At the r2SCAN+D4 level, Bi(N$_{3}$)$_{3}$ (bismuth triazide) (space group P-1) shows a volume of 13.7 Å³/atom.
At the r2SCAN+rVV10 level, SbTe$_{2}$F$_{6}$(01-1) (space group P-1) (remark: perhaps lowered by a distortion) shows a surface energy of 0.23 J/m2.
According to r2SCAN+rVV10, BaLaCuSe$_{3}$ (space group Pnma) has a density of 6.08 g/cm³, an energy above competing phases of -47 meV/atom and a cohesive energy of 5.00 eV/atom.
According to r2SCAN, Ba$_{3}$MgSb$_{2}$O$_{9}$ (space group P6$_{3}$/mmc) has a bulk modulus of 111 GPa.
According to DD-RSH-CAM with spin-orbit coupling, AgZn$_{3}$InS$_{5}$ (space group C222$_{1}$) has a calculated excess of the least direct gap over the band gap by DD-RSH-CAM of 0.00 eV.
At the HSE06 level, AgCuHgGeS4 (space group I-4) shows a calculated band gap of 1.31 eV.
At the r2SCAN level, Ga$_{8}$SiO$_{14}$ (space group Pmc2$_{1}$) shows a density of 4.66 g/cm³, an energy above competing phases of 91 meV/atom and a cohesive energy of 5.04 eV/atom.
According to r2SCAN+rVV10, Cu(NH$_{3}$)$_{2}$(C$_{2}$N$_{3}$)$_{2}$ (space group P2$_{1}$/c) has a formation energy of 0.04 eV/atom.
According to PBEsol, PtPb$_{2}$(211) (space group I4/mcm) has a surface energy of 0.54 J/m2.
At the r2SCAN level, La$_{3}$Pt$_{2}$Zn$_{3}$(010) (space group Cmcm) shows a surface energy of 0.80 J/m2.
According to r2SCAN+rVV10, Ga$_{15}$MoSe$_{40}$ (space group P1) has a bulk modulus of 19 GPa.
According to r2SCAN, PbZr$_{15}$O$_{32}$ (space group P1) has a net magnetic moment of 0.00 μB/atom.
At the r2SCAN+rVV10 level, alpha-phosphorus sesquisulfide(101) (space group Pnma) shows a surface energy of 0.17 J/m2.
According to the study of a defect in HSE06 (with r2SCAN's lattice and size correction), Y on Ca's site in CaGa2O4 (space group Pna21) has a defect's donor level by HSE06, below the conduction-band bottom of 0.06 eV, a defect's acceptor level by HSE06, above the valence-band top of 4.88 eV and a defect's deepest level by HSE06, from the nearer band edge of 0.06 eV.
According to HSE06, Hf15ReO32 (space group Cm) has a calculated band gap of 2.68 eV.
At the HSE06 level, Mg$_{2}$ZnSeS$_{2}$ (space group Cmc2$_{1}$) shows a volume of 22.9 Å³/atom.
At the r2SCAN level, Ti$_{3}$Cu$_{2}$O (space group P4$_{1}$32) shows a density of 6.32 g/cm³, an energy above competing phases of 38 meV/atom, a cohesive energy of 5.14 eV/atom and a states at Fermi level of 0.67 per eV per atom.
According to the study of a defect in DD-RSH-CAM (with r2SCAN's lattice and size correction), Sc-site Cd in Ba$_{5}$Sc$_{6}$O$_{14}$ (space group Cmc2$_{1}$) has a defect's donor level by DD-RSH-CAM, below the conduction-band bottom of 4.58 eV, a defect's acceptor level by DD-RSH-CAM, above the valence-band top of 2.26 eV and a defect's deepest level by DD-RSH-CAM, from the nearer band edge of 2.26 eV.
According to a hydrogen-like model (on r2SCAN+rVV10's band mass), the Cd self-interstitial in HgCdTeSe (space group R3m) (remark: a hydrogen-like estimate) has a defect's donor level by HSE06, below the conduction-band bottom of 0.00 eV and a defect's deepest level by HSE06, from the nearer band edge of 0.02 eV.
At the r2SCAN level, LuTa$_{3}$O$_{9}$(10-2) (space group P2$_{1}$/m) shows an ionization energy of 7.21 eV.
According to r2SCAN, Pb$_{16}$CrZr$_{15}$O$_{48}$ (space group P1) (remark: the magnetic order is undecided) has a net magnetic moment of 0.03 μB/atom.
According to r2SCAN, Li$_{2}$BaTe$_{2}$ (space group I4/mmm) has a calculated least direct gap of 1.72 eV.
At the r2SCAN+rVV10 level, AgHg$_{2}$GaTe$_{4}$(001) (space group I-42m) shows a surface energy of 0.25 J/m2.
According to r2SCAN, ordered Hf$_{0.25}$Zr$_{0.75}$(20-21) (space group P6$_{3}$/mmc) has an adsorption energy of whole H2 in r2SCAN of -0.50 eV.
According to RPA, on RPBE's structures, CaNi$_{2}$Ge$_{2}$(001) (space group I4/mmm) has an adsorption energy of CO in the RPA of -0.47 eV.
At the the study of doping limits (r2SCAN, against HSE06's band edges) level, ordered ZnTe$_{0.5}$S$_{0.5}$ (space group I-42d) shows a p-type doping limit above the valence-band top of -0.41 eV, a n-type doping limit below the conduction-band bottom of 0.24 eV and a lower doping limit of -0.41 eV.
At the r2SCAN+rVV10 level, TlSnTe$_{2}$ (space group P-3m1) shows a shear modulus of 15 GPa and a Young's modulus of 40 GPa.
According to HSE06 with spin-orbit coupling, HfSi2O6 (space group C2/c) has an excess of the least direct gap over the band gap by HSE06 with spin-orbit coupling of 0.09 eV and a narrowing of HSE06's band gap by spin-orbit coupling of 0.01 eV.
According to LDA, NaCaPd$_{2}$Si (space group C2) has a calculated band gap of 0.00 eV.
At the the study of doping limits (r2SCAN, against HSE06's band edges) level, MgHfO$_{3}$ (magnesium hafnate) (space group R3c) shows a n-type doping limit below the conduction-band bottom of 1.24 eV and a p-type doping limit above the valence-band top of 2.22 eV.
According to r2SCAN, RbY$_{3}$O$_{5}$(001) (space group Pnma) (on: cation) (remark: with the H2O split) has an adsorption energy of H2O on a metal or metalloid ion of -1.83 eV.
At the the study of adsorption in the RPA (on RPBE's orbitals and structures) level, HfRh$_{2}$Au(111) (space group P4/mmm) shows an energy of CO on one atom less that at its best other site, in the RPA of 0.07 eV.